Al2O3 film on the Ga-terminated GaAs(001) substrate, Ga atom (bonded to 1 O at 2.08 Å and 2 As at 2.62 to 2.66 Å; 0.0 Å from the defect's centre; 0.1 Å into the GaAs from the interface) at a Ga dangling bond (backed by two As and one O) (charge -1; 0.1 Å into the GaAs from the interface) in a stack by r2SCAN ΔSCF on HSE06 geometries (remark: atoms' shifts narrowly missed their lab check; one small model of the interface) => core-level Ga 2p binding-energy shift (relative to the mean line inside the GaAs without the defect) -1.06 eV